Computed values

1. SiMe3(OH) adsorbed on bare monoclinic ZrO2(-111), coverage 0.75 per nm², reacted: split into SiC3H9O (on Zr) and H (on O), 1 O-H bond opened: HSE06-D3//r2SCAN+rVV10 (remark: not checked against measurements; other products may be lower) reactive adsorption energy from the gas (negative if exothermic) -2.26 eV
2. NF3 on Ge(100)(2×1) with a single OH and a single H on each dimer, the OH groups aligned on one side of the row, coverage 0.78 per nm², reacted: split into NF2 (on Ge) and F (on Ge), 1 F-N bond opened: r2SCAN+rVV10 (remark: not checked against measurements; other products may be lower) reactive adsorption energy from the gas (negative if exothermic) -2.43 eV